Computed values

According to PET-OMat-S (machine-learned potential), trigonal YSc2N3 in P-3m1 has an enthalpy of formation of -1.86 eV atom⁻¹.
At the GGA-PBEsol level, orthorhombic ZnGeO2 in Cmc21 shows a m_e* of 0.33 m0.